Simulation summary

Q: What does r2SCAN, against HSE06's band edges give for interstitial H in AgBe2InTe4 (space group I-4)?
A: The defect's donor level, below the conduction-band bottom is 0.72 eV, the defect's acceptor level, above the valence-band top is 0.89 eV and the defect's deepest level, from the nearer band edge is 0.72 eV.

Q: What does r2SCAN+rVV10 give for LaYS3 (space group Pnma)?
A: The net moment is 0.00 μB per atom.

Q: What does r2SCAN+rVV10 give for K2BiTaO6 (space group Fm-3m)?
A: The volume is 13.4 Å³ per atom.

Task: estimate the PySCF (B3LYP, small basis) result for SiMe3(NiPr2), 250 °C.
Answer: saddle energy on oxide 0.70 eV, reaction energy on oxide -1.06 eV and log10 of the selectivity for oxide 10.4

Task: estimate the r2SCAN meta-GGA result for rhombohedral Li3Ba4RhP2 (space group R3m, No. 160).
Answer: energy of formation -0.69 eV per atom

Task: estimate the r2SCAN+rVV10 result for monoclinic TiSeCl (space group P21/m, No. 11).
Answer: energy of formation -1.62 eV per atom

Q: What does VASP (PBEsol with hybrid band edges) give for BP with Be impurities at 10^19 cm⁻³, grown at 1100 °C under conditions corresponding to 0.35 on a scale from anion-poor (0) to anion-rich (1) (remark: in holes, at the solubility limit)?
A: The log10 of the doping limit per cm³ is 18.87.

Q: What does r2SCAN meta-GGA give for hexagonal Ti3SnN2 (space group P63/mmc, No. 194)?
A: The volume is 12.6 Å³ per atom.